Computed values

With r²SCAN, we obtain for Ba2B3C15 (space group P63/mmc) a magnetization M of 0.00 μ_B/atom.

Calculations on a (142)-oriented surface of Li3Ta8Ir8Al3Sn5 (space group Pmm2) with GGA-PBEsol (remark: may be polar) yield a surface energy per unit area of 2.39 J m⁻².

Calculations on SnSb3S3Br5 (space group P1) with r²SCAN+rVV10 yield a ΔHf of -0.56 eV per atom.

Calculations on BeF2 (space group Cmcm) with r²SCAN+rVV10 yield a ΔHf of -3.49 eV per atom. Measurements on BeF2 (phase not stated) find a formation enthalpy of -1027 kJ/mol (298 K).